Crystal	System	Method	Remark	Result
slab model of the tetragonal ZrO2 (101) surface (P42/nmc, free-standing, 5 cation layers)	hkl in the 3.6 × 3.6 × 5.2 Å cell setting, 1 HCl/45 Å² adsorbed on each face	r²SCAN+rVV10	not checked against measurements	mean bond length in cation plane 1 from each surface, averaged over both sides 2.157 Å; mean bond length in cation plane 2 from each surface, averaged over both sides 2.159 Å; mean bond length in cation plane 3 from each surface, averaged over both sides 2.161 Å
substrate-free HfO2 film 5 cation layers thick, cut parallel to the (111) plane of the monoclinic P21/c crystal	clean surface	r²SCAN+rVV10	not checked against measurements	mean bond length in cation plane 1 from each surface, averaged over both sides 2.100 Å; mean bond length in cation plane 2 from each surface, averaged over both sides 2.122 Å; mean bond length in cation plane 3 from each surface, averaged over both sides 2.122 Å
slab model of the tetragonal Hf0.5Zr0.5O2 (101) surface (P42/nmc, free-standing, 5 cation layers)	indices defined for lattice constants 3.6, 3.6, 5.2 Å, hafnium and zirconium occupying alternate planes, double-sided adsorption with 1 NH3 per side in a 45 Å² cell	r²SCAN+rVV10	not checked against measurements; it may have no barrier to the lower form; sensitive to the arrangement of H; only metastable	average bond distance in metal layer 1 counting from the face with the higher vacuum energy 2.129 Å; average bond distance in metal layer 2 counting from the face with the higher vacuum energy 2.139 Å; average bond distance in metal layer 3 counting from the face with the higher vacuum energy 2.150 Å; average bond distance in metal layer 4 counting from the face with the higher vacuum energy 2.148 Å; average bond distance in metal layer 5 counting from the face with the higher vacuum energy 2.140 Å
substrate-free film of 16 cation planes cut parallel to (110) from a halite-type AlN crystal (Fm-3m)	clean surface	r²SCAN+rVV10	not checked against measurements	mean bond length in cation plane 1 from each surface, averaged over both sides 1.958 Å; mean bond length in cation plane 2 from each surface, averaged over both sides 1.995 Å; mean bond length in cation plane 3 from each surface, averaged over both sides 2.016 Å; mean bond length in cation plane 4 from each surface, averaged over both sides 2.013 Å; mean bond length in cation plane 5 from each surface, averaged over both sides 2.016 Å; mean bond length in cation plane 6 from each surface, averaged over both sides 2.015 Å
a free-standing (101) film of 6 cation layers cut from rutile (P42/mnm) TiO2	2×1 cell, with 2 NH3 taken up on each face per 50 Å² cell	r²SCAN+rVV10	not checked against measurements	mean bond length in cation plane 1 from each surface, averaged over both sides 1.902 Å; mean bond length in cation plane 2 from each surface, averaged over both sides 1.942 Å; mean bond length in cation plane 3 from each surface, averaged over both sides 1.950 Å
a free-standing (0001) film of 8 cation layers cut from α (corundum, R-3c) Al2O3	indexed on a 4.8 × 4.8 × 13.0 Å cell, at +2% biaxial strain, bare	r²SCAN+rVV10	not checked against measurements	mean bond length in cation plane 1 from each surface, averaged over both sides 1.814 Å; mean bond length in cation plane 2 from each surface, averaged over both sides 1.921 Å; mean bond length in cation plane 3 from each surface, averaged over both sides 1.925 Å; mean bond length in cation plane 4 from each surface, averaged over both sides 1.920 Å
16-cation-layer rutile (P42/mnm) SnO2(001) slab in vacuum	clean surface	r²SCAN+rVV10	not checked against measurements	mean bond length in cation plane 1 from each surface, averaged over both sides 1.976 Å; mean bond length in cation plane 2 from each surface, averaged over both sides 2.087 Å; mean bond length in cation plane 3 from each surface, averaged over both sides 2.059 Å; mean bond length in cation plane 4 from each surface, averaged over both sides 2.066 Å; mean bond length in cation plane 5 from each surface, averaged over both sides 2.059 Å; mean bond length in cation plane 6 from each surface, averaged over both sides 2.062 Å